amorphous SiO2 with 4.1 OH/nm², reaction O-H* + Zr(NMe2)4 → O-Zr(NMe2)3* + HNMe2 (Zr(NMe2)4 = tetrakis(dimethylamido)zirconium) at a full inhibitor layer of (dimethylamino)trimethylsilane (bound by SiMe3(NMe2) + H* → SiC3H9* + C2H7N; 2.8 per nm²), less one molecule per cell,, A = 1.45 nm² per cell / HSE06-D3(BJ)//r2SCAN+rVV10 (remark: not checked against measurements; from a constrained structure, not a true saddle; one patch of a glass that a learned potential made; the slab has a lower form) / transition-state energy (relative to the separated reactants): -0.55 eV / activation barrier (from the adsorbed state): 0.30 eV
ZnS in F-43m, coherent twin boundary on (111), a rotation twin, under 2% compressive biaxial strain in the plane / HSE06 on r2SCAN geometries / step in an electron's potential energy across the fault (going towards the cation face): 0.005 eV
otherwise H-covered Si(001)-2×1, with its top three layers of Ge, reaction Cl* + H* → HCl(g) (recombinative desorption) with one atom from each of two neighbouring top atoms that aren't dimerised (GeH-Cl and GeH-H), A = 2.36 nm² per surface cell / RPBE//r2SCAN+rVV10 (remark: r2SCAN+rVV10 missed its lab check on barriers; a lower path may exist) / activation barrier: 1.64 eV / reverse barrier (from the adsorbed products): 1.54 eV
gas-phase dissociative electron attachment e⁻ + Zn(CH2tBu)Cl → Zn(CH2tBu) + Cl⁻ / ωB97M-V//ωB97X-D3(BJ) (remark: not checked against measurements) / thermochemical threshold energy at 0 K: 1.11 eV
H2O adsorbed on Si-terminated TaSi2(10-12) / r2SCAN+rVV10//rev-vdW-DF2 (remark: the same calculation in rev-vdW-DF2 missed its lab check on binding energies) / harmonic free energy of adsorption at 10 Pa (200 °C): 0.55 eV / harmonic free energy of adsorption at 10 Pa (300 °C): 0.77 eV / harmonic free energy of adsorption at 10 Pa (400 °C): 0.97 eV
first transition state in the aqueous cleavage of the Si-H bond of Si(OSiH3)3-H (a cluster model of silicon's native oxide) by water, 3 further explicit waters, in pure water, associative path; at this point: Si-O forms and 2 H transfers / ωB97M-V/SMD//B3LYP-D4 / Si-H Wiberg bond order (bond to the leaving group): 0.80 / intrinsic atomic orbital charge on the central Si: 1.61 e / intrinsic atomic orbital charge on the leaving H: -0.25 e / Si-O Wiberg bond order (forming bond): 0.52
wurtzite Al0.67Sc0.33N with 8.33% Y on the cation sublattice, (0001) layer biaxially strained by -2%, one quasi-random Al28Sc16Y4N48 structure, one polar domain / r2SCAN+rVV10 / clamped-ion piezoelectric constant e33: -0.63 C/m² / internal-strain part of the piezoelectric constant e33: 2.63 C/m² / clamped-ion elastic constant C33: 370 GPa
wurtzite AlN with Ca on 16.7% of the cation sites and Ti on 16.7% of the cation sites, stress-free, one quasi-random Al32Ca8Ti8N48 cell, lowest unconstrained path found for polarization reversal in 48 formula units / DFT-r2SCAN (remark: not checked against measurements) / switching barrier: 59.9 meV per formula unit
gaseous Ge(NCO)4⁻, doublet, anion of: tetrakis(isocyanato)germane / ωB97X-D3(BJ) / Hirshfeld charge on the Ge atom: 0.53 e / least positive Hirshfeld charge on one isocyanato ligand: -0.43 e / most positive Hirshfeld charge on one isocyanato ligand: -0.34 e / Hirshfeld spin population on the Ge atom: 0.51 / lowest Hirshfeld spin population on one isocyanato ligand: 0.04 / highest Hirshfeld spin population on one isocyanato ligand: 0.21
aqueous ZrF3-OZr(OH)3 + OH⁻ reaction (Zr–O cleavage, ZrO2 cluster model), hydrolysis in 1 M etchant with 3 extra explicit solvent waters / r2SCAN-D4/SMD//B3LYP-D4 (remark: this method missed its lab check; the metal has fewer neighbors than in many solids, so may react far more easily than its film; the metal may hold too few waters; ωB97M-V's barriers on metals are below measured ones; forms with a further bridge, which can be much lower, were left out) / Gibbs energy barrier at 25 °C (largest rise from the reactants or any minimum reached first): 58.4 kJ/mol / log10 of the Eyring rate per bond in s⁻¹ (25 °C, 1 mol/L of etchant): 2.6
the gas-phase ion-pair formation e⁻ + TiF2(NMe2)2 → TiF2(NMe2)⁺ + NMe2⁻ + e⁻ / ωB97M-V//ωB97X-D3(BJ) (remark: not checked against measurements) / thermochemical threshold energy at 0 K: 10.13 eV
CH2OH* dissociation to HCHO* and H* on C54-phase TiSi2(131) with mixed Si/Ti termination (indexed with a < b < c) / rev-vdW-DF2 (remark: this method missed its lab check) / activation barrier from the adsorbed reactant: 0.49 eV
surface reaction cyclo[CH(CH2CH3)CH2CH2CH2CH2](ads) → cyclo[C(CH2CH3)CH2CH2CH2CH2](ads) + H(ads) on Ni(111) / harmonic transition-state theory on rev-vdW-DF2 (remark: this method missed its lab check on barriers) / log10 of the forward rate constant in s⁻¹ (200 °C): 3.2 / log10 of the forward rate constant in s⁻¹ (300 °C): 4.9 / log10 of the forward rate constant in s⁻¹ (400 °C): 6.0 / log10 of the backward rate constant in s⁻¹ (300 °C, per site at unit coverages): 8.6 / log10 of the reaction probability per collision from the gas (300 °C): -5.4
gaseous GeMe(OMe), name: methoxo(methyl)germanium / ωB97X-D3(BJ) / Hirshfeld charge on the Ge atom: 0.32 e / Hirshfeld charge on the methyl ligand: -0.12 e / Hirshfeld charge on the methoxo ligand: -0.20 e
gas-phase electron-impact dissociative ionization C2H5 + e⁻ → CH3CH⁺ (rearranged) + H + 2e⁻, parent molecule: ethyl radical / r2SCAN-D4//ωB97X-D3(BJ) (remark: not checked against measurements) / thermochemical threshold energy at 0 K: 11.93 eV
amorphous-phase InGaZnO4, O atom (bonded to 1 In, 1 Ga and 1 Zn at 1.82 to 2.12 Å), non-defective cell, melt-quench realization 8 / HSE06 on r2SCAN geometries (remark: such values missed their lab check; a learned potential made the glass) / quadrupole coupling C_Q of ¹⁷O: 4.76 MHz
bare monoclinic HfO2(-111), surface O atom (bonded to 2 Hf, and to Si of the adsorbate; level with the adsorbate-free surface's top heavy atom) beside the adsorbed product of the step SiMe3Cl → SiMe3* + Cl*, coverage 0.76 per nm² / r2SCAN on r2SCAN+rVV10 geometries (remark: the product may have lower forms) / Bader charge of O (ground state): -1.49 e / Bader charge of O (with the core hole, counting its charge): -0.88 e
adsorbed C2H5 on Mo(111) / RPBE//rev-vdW-DF2 (remark: the same calculation in rev-vdW-DF2 missed its lab check) / formation energy (against CH4(g) and H2(g)): 1.45 eV
single Sb atom on unsupported graphene with a 5-7-7-5 Stone-Wales defect, at its final position after adsorption / r2SCAN+rVV10 (remark: this method missed its lab check) / distance from the sheet's mid-plane: 2.42 Å
oxygen vacancy in amorphous gallium–zinc oxide (Ga:Zn atomic ratio 1:5), sample mean, EF at the conduction-band edge, referenced to ½O2 / HSE06 (relaxed in HSE06) (remark: a learned potential made the glass; not checked against measurements) / lowest formation energy plus long-range migration barrier (charge +2): 4.36 eV
aqueous Sn–N bond cleavage by HF and H3O⁺ in the Sn(OH)3-NHSn(OH)3 cluster model of an oxidized tin nitride surface, 3 additional explicit water molecules, 1 M preassociated etchant, incoming ligand binds to the metal first / PBE0-D3(BJ)/SMD//B3LYP-D4 (remark: this method missed its lab check; includes the metal's uptake of water; the metal may hold too few waters; forms with a further bridge, which can be much lower, were left out) / Gibbs energy of the reactant complex relative to the separated reactants (25 °C): -98.5 kJ/mol / Gibbs energy of the first transition state relative to the separated reactants (Sn-F forms, 25 °C): -78.4 kJ/mol / Gibbs energy of the intermediate relative to the separated reactants (with the bond whole and a new group other than water on the metal, 25 °C): -145.7 kJ/mol / Gibbs energy of the second transition state relative to the separated reactants (Sn-N breaks, 25 °C): -73.8 kJ/mol / Gibbs energy of the product complex relative to the separated reactants (25 °C): -147.0 kJ/mol
near-interface regular Zn–O bond, a-HfO2 on a-InGa3Zn2O8, 0.3 Å into the amorphous HfO2 from interface 1, total charge 0, reaction: Zn-O + H2 → Zn-H + H-O / r2SCAN+rVV10 (remark: one path at one site in one model; the bonds that change differ from those named; not checked against measurements) / energy of the initial state relative to the neutral site alone and H2 in the gas: 0.57 eV / energy of the transition state relative to the neutral site alone and H2 in the gas: 0.63 eV
W/AlN(10-10) (single adatom, bare surface), adsorbed without reacting with the surface / rev-vdW-DF2 (remark: the same calculation in r2SCAN+rVV10 missed its lab check) / binding energy against the free atom (positive if bound): 3.75 eV
(2×2)-O_fcc/Ir(111) at θ_O = 0.25, W atom (in Cl5W; bonded to 5 Cl, and to O of the surface) of reacted WCl6 (split into Cl5W (on Ir and O) and Cl (on Ir)), surface coverage 0.98 nm⁻² / r2SCAN on r2SCAN+rVV10 geometries (remark: other products may be lower) / Bader charge of W (ground state): 2.46 e / Bader charge of W (with the core hole, counting its charge): 2.02 e / adsorbate's gain of Bader electrons with the core hole (which overstates the charge transfer): 1.17
beta-gallium sesquioxide, C_i, ground-state structure at each charge state q / DFT-HSE06 (remark: not checked against measurements) / relaxation volume (charge +4, Fermi level at the valence band top): 14.6 Å³ / relaxation volume (charge +4, Fermi level at the conduction band bottom): 44.2 Å³ / slope of the formation energy with tensile biaxial strain in the (001) plane (charge +4, Fermi level at the valence band top): -131 meV/% / slope of the formation energy with tensile strain under uniaxial stress along [100] (charge +4, Fermi level at the valence band top): 60 meV/%
Pca2_1 ZrO2:(Y,Ga) with 3.12% Y and 3.12% Ga on the cation sublattice and 1.56% charge-compensating V_O on the O sublattice, no applied stress, one SQS realization with cell contents Zr30YGaO63 / HSE06 on r2SCAN+rVV10 geometries (remark: not checked against measurements) / computed band gap (counting any defect levels): 5.09 eV
phosphosilicate glass with one P to eight Si (modelled as Si32P4O74), reaction Si-O + HF → Si-F + H-O of one molecule with one Si-O bond, at one 1.6 Å bond picked as typical, with the attacked Si bonded to 4 O, and the leaving O to 2 Si at an angle of 156° to the bond / r2SCAN+rVV10 (remark: this method missed its lab check on reaction energies; the glass is a bond-switching model) / free energy of reaction (each gas at 1 bar, 25 °C): 0.56 eV / free energy of reaction (each gas at 1 bar, 400 °C): 1.12 eV / free energy of reaction (each gas at 1 bar, 900 °C): 1.83 eV
vapor-phase conversion of MoCl4 into MoH(CH3O)Cl4 via CH3OH oxidative addition / ωB97X-D3(BJ) / Hirshfeld charge on the Mo in the first reactant: 0.61 e / O-H distance (reacting bond in the second reactant): 0.96 Å / O-H Mayer bond order (reacting bond in the second reactant): 0.98 / Hirshfeld charge on the O in the second reactant: -0.26 e
IrCl(CO)* → IrCl* + CO* on Si-terminated IrSi(011) (b < a < c) / RPBE//rev-vdW-DF2 / activation barrier from the adsorbed reactant: 0.84 eV
the reaction CH3C(N)CHO* + O* → CH3C(N)CO* + OH* on Cu(111) / optB88-vdW//rev-vdW-DF2 (remark: not checked against measurements) / reaction energy (each species adsorbed separately): 0.16 eV
Mo vacancy on Si-terminated A15 Mo3Si(210), ideal bulk truncation, energetically most favorable termination / DFT-PBEsol (remark: the same calculation in r2SCAN missed its lab check on pure metals' adatoms; a lower path may exist; this ideal face wouldn't be stable in equilibrium) / migration barrier (across [001]): 4.48 eV
transition state of the gas-phase oxidative addition Ir(EtCp) + NH3 → IrH(EtCp)(NH2), singlet pathway / ωB97X-D3(BJ) / N-H distance (breaking bond): 1.29 Å / N-H Mayer bond order (breaking bond): 0.47 / Ir-N distance (forming bond): 2.02 Å / Ir-N Mayer bond order (forming bond): 0.65 / Ir-H distance (forming bond): 1.71 Å / Ir-H Mayer bond order (forming bond): 0.54